hybrid DFT (HSE06) run on LiGdTe2 in R-3m finished: computed energy gap = 1.50 eV
hybrid DFT (HSE06) run on Cs2RbPaSe4 in P2/m finished: computed energy gap = 2.19 eV
hybrid DFT (HSE06) run on magnetoplumbite-type CA6 finished: computed energy gap = 6.39 eV
hybrid DFT (HSE06) run on Pb2HfS4 in Pbam, #55 finished: computed energy gap = 1.80 eV
r2SCAN+U run on La2CoTi3O10 in I-4m2, #119 finished: computed energy gap = 2.45 eV
hybrid DFT (HSE06) run on Tl2Sr3O6 in Pbam finished: computed energy gap = 1.83 eV
DFT (r2SCAN) run on Ca5Sn2 in Cccm, #66 finished: computed energy gap = 0.00 eV
hybrid DFT (HSE06) run on gadolinium oxynitrate in Aem2, #39 finished: computed energy gap = 4.71 eV
hybrid DFT (HSE06) run on Cu2CdGeTe4 in I-42m, #121 finished: computed energy gap = 0.68 eV
DFT (r2SCAN) run on La2PdSi3 in P6/mmm finished: computed energy gap = 0.00 eV
hybrid DFT (HSE06) run on antifluorite K2PtCl6 in Fm-3m finished: computed energy gap = 3.07 eV
DFT (r2SCAN) run on Bi5Sb2O12 in C2/m finished: computed energy gap = 0.00 eV
DFT (r2SCAN) run on MnPdAu4 in C2/m, #12 finished: computed energy gap = 0.00 eV
hybrid DFT (HSE06) run on Ba2NiSb2 in Ibam, #72 finished: computed energy gap = 0.00 eV
hybrid DFT (HSE06) run on WMo2Te4Se2 in P-6m2, #187 finished: computed energy gap = 0.90 eV
r2SCAN+U run on LiMnTiF6 in P321 finished: computed energy gap = 2.08 eV